First-principles data

With DFT (LDA), we obtain for In2Te (space group C2/m) (-4.5% biaxial strain in the (001) plane) an average volume per atom of 28.1 Å3/atom.
With DFT-PBEsol, we obtain for CsMgBeCl5 (space group P1, no. 1) an avg. distance from Mg to its 4 NNs of 2.348 Å.
With PET-OMAD-S (machine-learned potential), we obtain for GaAlAsBi (space group P3m1, no. 156) a wavenumber of the lowest-lying optical phonon at the Brillouin zone centre (negative if imaginary) of 36.58 cm⁻¹.
With DFT-PBEsol, we obtain for SrB2C2 (space group I4/mcm, no. 140) (remark: doubtful: the gap is so narrow that the bands may be inverted) a conduction-band effective mass of 0.79 mₑ.